When Sr2ZnO2Cl2 in C2/m is calculated with r2SCAN meta-GGA, the mean distance from the Cl site to its 5 nearest neighbours is 3.136 Å.